Calculated properties

Q: What does r2SCAN give for the Ca_{La} defect in lanthanum copper oxide (La2Cu2O5) [Pbam] (substitution level 1/8)?
A: The substitution energy E_sub is 2.0 eV.

Q: What does r2SCAN give for the Mo_{Ta} defect in tantalum tungsten nitride (Ta2WN3) [P31m] (substitution level 1/12) (remark: doubtful: the cells may differ in a second way, such as a distortion that only some of them made, so their differences needn't come from the stated change)?
A: The substitution energy E_sub is 2.1 eV.

Task: estimate the SevenNet-l3i5 (machine-learned potential) result for the Sb_{Sn} defect (site 2 of 2) in SnGeO4 [Pmmm] (substitution level 1/6).
Answer: substitution energy E_sub 1.0 eV

Task: estimate the PET-MAD-S 1.6 (machine-learned potential) result for the I_{Se} defect (site 3 of 3) in NbMo3S2Se6 [P-6m2] (substitution level 1/18) (remark: doubtful: it includes the strain energy of another functional's geometry).
Answer: substitution energy E_sub 1.4 eV

Task: estimate the r2SCAN result for the Sb_{Si} defect (4-fold site) in strontium palladium copper silicide (Sr2Pd4CuSi3) [P-4m2] (substitution level 1/12).
Answer: substitution energy E_sub -0.4 eV

Task: estimate the LDA result for the Mg_{Ca} defect in calcium copper selenide (CaCu3Se3) [R-3] (substitution level 1/4) (remark: doubtful: it includes the strain energy of another functional's geometry).
Answer: substitution energy E_sub 2.1 eV

Q: What does r2SCAN give for the P_{N} defect (site 4 of 5) in Hf8CN5 [P1] (substitution level 1/10) (remark: doubtful)?
A: The substitution energy E_sub is 2.7 eV.

Q: What does LDA give for the Mn_{Ir} defect in Ca2IrRh3 intermetallic [R-3m] (substitution level 1/4) (remark: doubtful: it includes the strain energy of another functional's geometry)?
A: The substitution energy E_sub is 0.8 eV.

Task: estimate the PBEsol result for the Cu_{Mn} defect in Na2MnGeO4 [Pc] (substitution level 1/4).
Answer: substitution energy E_sub 1.9 eV

Q: What does PET-OMat-S (machine-learned potential) give for the Zr_{Y} defect in yttrium gold silicide (YAuSi) [P6_3mc] (substitution level 1/8)?
A: The substitution energy E_sub is 1.0 eV.

Q: What does PBEsol give for the Ti_{La} defect in orthorhombic LaGaO3 (substitution level 1/8)?
A: The substitution energy E_sub is 4.0 eV.

Q: What does r2SCAN+SOC give for the Cd_{Zn} defect in Ca2Ag5Zn2 intermetallic [P4/mmm] (substitution level 1/8) (remark: doubtful: it includes the strain energy of another functional's geometry)?
A: The substitution energy E_sub is 0.2 eV.

Q: What does SOGGA11 give for the Te_{Sb} defect in Ca2Au2PSb [P3m1] (substitution level 1/9) (remark: doubtful: it includes the strain energy of another functional's geometry)?
A: The substitution energy E_sub is 0.5 eV.

Task: estimate the PBEsol result for Sn substituting for Te in BeTe [F-43m] (1 in 27) (remark: doubtful).
Answer: substitution energy E_sub 3.2 eV

Task: estimate the PBEsol result for Zn substituting for Ga (site 3 of 3) in InGa5As6 [P-4m2] (1 in 20).
Answer: substitution energy E_sub 0.6 eV

Task: estimate the r2SCAN result for the Zn_{Li} defect in cesium lithium mercury selenide (CsLiHgSe2) [I-4m2] (substitution level 1/5).
Answer: substitution energy E_sub 2.2 eV

Q: What does r2SCAN+rVV10 give for the Bi_{S} defect in copper zinc tin sulfide (Cu2ZnSnS4) [I-42m] (substitution level 1/16)?
A: The substitution energy E_sub is 2.5 eV.

Task: estimate the PBEsol result for the Te_{S} defect (site 2 of 3) in a sheet of HfPt2S3Se3 (substitution level 1/9).
Answer: substitution energy E_sub 0.0 eV

Task: estimate the r2SCAN result for the Se_{Te} defect in cinnabar-type CdTe (substitution level 1/12).
Answer: substitution energy E_sub -0.3 eV

Task: estimate the PET-OMat-S (machine-learned potential) result for Fe substituting for Cu in Cu2HgSiS4 [Pmn21] (1 in 8).
Answer: substitution energy E_sub 0.8 eV

Q: What does r2SCAN give for the Sr_{Ba} defect in BaPtGa2 intermetallic [R-3m] (substitution level 1/8)?
A: The substitution energy E_sub is 0.1 eV.

Task: estimate the r2SCAN result for the Bi_{Mn} defect in MnFe2Al intermetallic [I4/mmm] (substitution level 1/8) (remark: doubtful: it includes the strain energy of another functional's geometry).
Answer: substitution energy E_sub 2.8 eV

Q: What does r2SCAN give for Pb substituting for Bi (next to 4 Au and 6 Sb) in In3Au4Sb3Bi2 [Cm] (1 in 6) (remark: doubtful: it includes the strain energy of another functional's geometry)?
A: The substitution energy E_sub is -0.3 eV.

Task: estimate the HSE06 result for the Cr_{V} defect in hafnium vanadium telluride (Hf2VTe6) [P-1] (substitution level 1/4) (remark: doubtful: it includes the strain energy of another functional's geometry).
Answer: substitution energy E_sub 0.7 eV